We ran DFT (PBE) on the point defect Sn_Al in caesium aluminate (CsAlO₂) (#227) (substituted fraction x = 1/8) and found that its unit-cell edge length a is 8.305 Å, its average of the 4 shortest interatomic distances from the doping site is 2.063 Å and its change in average atomic volume is 3.588 %.